Computed values

one-shot HSE06 on r2SCAN+rVV10 orbitals and geometries gives a freestanding Hf₀.₅Zr₀.₅O₂ membrane with (001) faces and 7 cation layers, derived from the tetragonal P42/nmc polymorph (pristine surface, alternating planes of hafnium and zirconium, indexed using lattice parameters 3.6, 3.6 and 5.2 Å) (remark: not checked against measurements) a surface energy γ (mean of both faces) of 1.30 J/m², a relative energy ΔE referenced to monoclinic P21/c bulk of 421.9 meV per cation and a parent bulk phase energy with the monoclinic (P21/c) bulk set to zero of 125.5 meV per cation.